According to DFT-r2SCAN, TcCo2B (space group Cmcm) has a shear modulus of 115 GPa and a Young's modulus of 297 GPa. At the DFT-HSE06 level, AlPO4 (space group Fddd) shows a computed least direct gap of 7.42 eV.